Simulation summary

We ran HSE on Li on Ga's site next to Mn on Ga's site in wurtzite GaN [P63mc] (charge 0, spin 1, about Cs symmetry, nucleus: Ga with 4 N at 1.93 to 2.02 Å, 3.19 Å from the atom with the most spin) and found that its quadrupole coupling eQVzz/h of ⁶⁹Ga is 20.9 MHz, its field-gradient asymmetry η is 0.02, its net spin on the atom (in its Voronoi cell) is 0.006 electrons, its net s spin on the atom (in its PAW sphere) is 0.003 electrons, its net p spin on the atom (in its PAW sphere) is 0.004 electrons and its net d spin on the atom (in its PAW sphere) is -0.001 electrons.